First-principles data

Y3CuAl3Sn2 [No. 189]
functional: r2SCAN
Vzz(Al): 1.29 ×10²¹ V/m²
Al quadrupolar asymmetry parameter ηQ: 0.52
absolute value of the nuclear quadrupole coupling constant of aluminum: 4.59 MHz
position of the highest-frequency peak in the aluminum NQR spectrum: 1.31 MHz
Vzz(Sn): -14.7 ×10²¹ V/m²
Sn quadrupolar asymmetry parameter ηQ: 0.00

La2Ag2In [P4/mbm]
functional: r2SCAN
Vzz(La): 0.66 ×10²¹ V/m²
La quadrupolar asymmetry parameter ηQ: 0.11
absolute value of the nuclear quadrupole coupling constant of lanthanum: 3.27 MHz
position of the highest-frequency peak in the lanthanum NQR spectrum: 0.699 MHz
Vzz(Ag): 9.62 ×10²¹ V/m²
Ag quadrupolar asymmetry parameter ηQ: 0.05

YCuSi [I41md]
functional: r2SCAN
Vzz(Si): 1.02 ×10²¹ V/m²
Si quadrupolar asymmetry parameter ηQ: 0.94

Ho3Ni6Ga2 [No. 229]
functional: r2SCAN
Vzz(Ni): -3.06 ×10²¹ V/m²
Ni quadrupolar asymmetry parameter ηQ: 0.02
absolute value of the nuclear quadrupole coupling constant of nickel: 12.0 MHz
position of the highest-frequency peak in the nickel NQR spectrum: 5.99 MHz
Vzz(Ga): 5.03 ×10²¹ V/m²
Ga quadrupolar asymmetry parameter ηQ: 0.00

ZnFeSiO4 [Cmcm]
functional: r2SCAN+U
Vzz(Si): 0.78 ×10²¹ V/m²
Si quadrupolar asymmetry parameter ηQ: 0.31

orthorhombic Li2NiO2
functional: r2SCAN+U
Vzz(Li): -0.24 ×10²¹ V/m²
Li quadrupolar asymmetry parameter ηQ: 0.29
absolute value of the nuclear quadrupole coupling constant of lithium: 0.228 MHz
position of the highest-frequency peak in the lithium NQR spectrum: 0.115 MHz
Vzz(Ni): -21.7 ×10²¹ V/m²
Ni quadrupolar asymmetry parameter ηQ: 0.04

Pd2InSb [P21/c]
functional: r2SCAN
Vzz(In): 7.76 ×10²¹ V/m²
In quadrupolar asymmetry parameter ηQ: 0.53
absolute value of the nuclear quadrupole coupling constant of indium: 145 MHz
position of the highest-frequency peak in the indium NQR spectrum: 23.6 MHz
Vzz(Sb): -9.36 ×10²¹ V/m²
Sb quadrupolar asymmetry parameter ηQ: 0.36

Cs2PtVS4 [Fddd]
functional: r2SCAN+rVV10
Vzz(Cs): 5.58 ×10²¹ V/m²
Cs quadrupolar asymmetry parameter ηQ: 0.83
absolute value of the nuclear quadrupole coupling constant of cesium: 0.463 MHz
position of the highest-frequency peak in the cesium NQR spectrum: 0.092 MHz
Vzz(V): 3.08 ×10²¹ V/m²
V quadrupolar asymmetry parameter ηQ: 0.59

NaPaNpSe4 [No. 74]
functional: r2SCAN+rVV10
Vzz(Na): -0.088 ×10²¹ V/m²
Na quadrupolar asymmetry parameter ηQ: 0.40
absolute value of the nuclear quadrupole coupling constant of sodium: 0.221 MHz
position of the highest-frequency peak in the sodium NQR spectrum: 0.114 MHz

AgTeSeBr [No. 14]
functional: r2SCAN+rVV10
Vzz(Ag): 3.76 ×10²¹ V/m²
Ag quadrupolar asymmetry parameter ηQ: 0.21
Vzz(Te): -87.5 ×10²¹ V/m²
Te quadrupolar asymmetry parameter ηQ: 0.37
Vzz(Se): -35.0 ×10²¹ V/m²
Se quadrupolar asymmetry parameter ηQ: 0.70

LaRh5 [No. 74]
functional: r2SCAN
Vzz(La): 7.44 ×10²¹ V/m²
La quadrupolar asymmetry parameter ηQ: 0.22
absolute value of the nuclear quadrupole coupling constant of lanthanum: 37.1 MHz
position of the highest-frequency peak in the lanthanum NQR spectrum: 7.90 MHz

MnCu8 [No. 139]
functional: r2SCAN
Vzz(Mn): -0.69 ×10²¹ V/m²
Mn quadrupolar asymmetry parameter ηQ: 0.00
absolute value of the nuclear quadrupole coupling constant of manganese: 5.53 MHz
position of the highest-frequency peak in the manganese NQR spectrum: 1.66 MHz

body-centered cubic silver orthophosphate
functional: r2SCAN
Vzz(Ag): 14.2 ×10²¹ V/m²
Ag quadrupolar asymmetry parameter ηQ: 0.00
Vzz(P): 0.00 ×10²¹ V/m²
Vzz(O): 8.07 ×10²¹ V/m²
O quadrupolar asymmetry parameter ηQ: 0.00
absolute value of the nuclear quadrupole coupling constant of oxygen: 4.99 MHz

KBe2CrF8 [No. 148]
functional: r2SCAN+U
Vzz(K): 2.89 ×10²¹ V/m²
K quadrupolar asymmetry parameter ηQ: 0.00
absolute value of the nuclear quadrupole coupling constant of potassium: 4.21 MHz
position of the highest-frequency peak in the potassium NQR spectrum: 2.10 MHz
Vzz(Be): -0.44 ×10²¹ V/m²
Be quadrupolar asymmetry parameter ηQ: 0.00

Ag3SiCl2F6 [No. 12]
functional: r2SCAN
Vzz(Si): -1.18 ×10²¹ V/m²
Si quadrupolar asymmetry parameter ηQ: 0.31
Vzz(Cl): 13.3 ×10²¹ V/m²
Cl quadrupolar asymmetry parameter ηQ: 0.11
absolute value of the nuclear quadrupole coupling constant of chlorine: 26.3 MHz
position of the highest-frequency peak in the chlorine NQR spectrum: 13.2 MHz

Sr2LaOsO6 [P21/c]
functional: r2SCAN
Vzz(Sr): -5.11 ×10²¹ V/m²
Sr quadrupolar asymmetry parameter ηQ: 0.23
absolute value of the nuclear quadrupole coupling constant of strontium: 37.7 MHz
position of the highest-frequency peak in the strontium NQR spectrum: 6.26 MHz
Vzz(La): 3.69 ×10²¹ V/m²
La quadrupolar asymmetry parameter ηQ: 0.46